Computed values

Within r2SCAN+rVV10, a single cobalt adatom at the B-type step edge, with its triangular microfacet, on gold (111) (remark: this method missed its lab check on metal adatoms) is found to have an E_ads(step foot) relative to the gas-phase atom (negative = exothermic) of -3.887 eV.
Within PBEsol, a single Hf adatom at an A step (with a square microfacet) of Hf(0001) (remark: the same calculation in r2SCAN+rVV10 missed its lab check on metal adatoms) is found to have an E_ads(step foot) relative to the gas-phase atom (negative = exothermic) of -6.525 eV.
one Ag adatom at the A step of Pd(111), the step with a square microfacet was studied in r2SCAN+rVV10 (remark: this method missed its lab check on metal adatoms; the slab's magnetism may be an artefact), where its E_ads(step foot) relative to the gas-phase atom (negative = exothermic) equals -3.452 eV.